Computed values

Compound, Symmetry, System, Functional, Remark, Result
gaseous HfMeF3, -, name: trifluoro(methyl)hafnium, binary-encounter-Bethe (BEB) theory on Hartree-Fock orbitals with an ωB97M-V threshold, not checked against measurements; Hartree-Fock's electronic state may differ from DFT's, "rate coefficient for ionization by electron impact (Maxwell–Boltzmann distribution, k_BT_e = 2 eV) 7.4e-17 m³/s; rate coefficient for ionization by electron impact (Maxwell–Boltzmann distribution, k_BT_e = 3 eV) 7.7e-16 m³/s; rate coefficient for ionization by electron impact (Maxwell–Boltzmann distribution, k_BT_e = 5 eV) 6.6e-15 m³/s; rate coefficient for ionization by electron impact (Maxwell–Boltzmann distribution, k_BT_e = 10 eV) 4.4e-14 m³/s"
tetragonal CsRu2As2, I4/mmm, r2SCAN structure, r2SCAN with spin–orbit coupling + Boltzmann transport with a constant mean free path, the same calculation in r2SCAN missed its lab check; so anisotropic that a polycrystal's value can lie far from the mean, effective carrier density derived from the magnitude of the averaged Hall coefficient at 295 K 1.33 ×10²² cm⁻³; carrier Hall mobility normalised to a mean free path of 1 nm at 295 K 2.13 cm²/Vs
low-density amorphous structure of InGaZnO4 at 5.53 grams per cubic centimetre, -, "H atom (neighbours Zn at 1.80 Å (which has 3 O), In at 1.87 Å (4 O); nearest O at 2.79 and 2.91 Å) at an O vacancy holding one H (charge 0; as H on metal; the missing O was bonded to 2 In and 1 Zn; nearest metals Zn at 1.9 Å, In at 2.2 Å, In at 2.2 Å, In at 3.2 Å and Zn at 3.2 Å)", DFT-r2SCAN, a learned potential made the glass; it may ionize in a larger cell; this form is never the stable one in HSE06, spin-up minus spin-down s-electron count in the atomic PAW sphere 0.010 electrons
Cl–H bond scission of HCl* to Cl* + H* over Ir(111), -, -, optB88-vdW//rev-vdW-DF2, the same calculation in rev-vdW-DF2 missed its lab check, activation energy (Ea) relative to the adsorbed reactant state 0.03 eV; transition-state energy relative to the gas-phase reactant -0.24 eV
amorphous In-Zn-O with In:Zn = 1:3, -, "O atom (bonded to 4 In; 3.55 Å from the defect) at interstitial H (charge +1; as a hydroxyl; nearest metals Zn at 2.1 Å, Zn at 2.4 Å, In at 2.6 Å, In at 2.7 Å and Zn at 2.7 Å)", DFT-r2SCAN, such values missed their lab check; a learned potential made the glass; includes a lasting rearrangement of the glass, C_Q(¹⁷O) -2.23 MHz; asymmetry parameter of the nuclear quadrupole interaction 0.40
a-BN (sp²), -, "reaction B-N + H2 → B-H + H-N of one molecule with one B-N bond, at one 1.48 Å bond picked for a low transition state, with the attacked B bonded to 3 N, and the leaving N to 3 B at angles of 102° and 143° to the bond", r2SCAN+rVV10, the glass is a bond-switching model, zero-point energy correction to the pre-reaction complex energy (relative to the free gas and the empty glass) 0.05 eV
cubic RuAl (ruthenium aluminide), Pm-3m, "freestanding [110]-oriented nanowire, 0.8 nm in diameter,, 16 atoms per repeat, as Al8Ru8, 300 K, current along the wire", DFT-r2SCAN, "not checked against measurements; magnetic here, unlike the bulk, perhaps spuriously", ballistic-limit conductance (chemical potential shift Δμ = -0.2 eV) 5.05 G₀; ballistic-limit conductance (chemical potential shift Δμ = -0.1 eV) 5.45 G₀; ballistic-limit conductance (chemical potential shift Δμ = +0.1 eV) 4.97 G₀; ballistic-limit conductance (chemical potential shift Δμ = +0.2 eV) 6.24 G₀
clean W(110), -, "O atom (in CO; bonded to C, and to 2 W of the surface) of the adsorbed product of the step W(CO)6 → W(CO)5* + CO*, coverage 0.88 per nm²", r2SCAN+rVV10, the product may have lower forms, r(O-C) 1.27 Å; closest O–W contact distance to the surface 2.33 Å; maximum O–W bond distance to the substrate 2.36 Å; vertical distance above the highest heavy atom of the adsorbate-free surface 2.0 Å